Q: What does r2SCAN meta-GGA give for YVS3 (Pnma) (at 300 kelvin)?
A: The cutoff frequency for 50% of the phonon heat transport is 55 1/cm and the cutoff frequency for 90% of the phonon heat transport is 183 1/cm.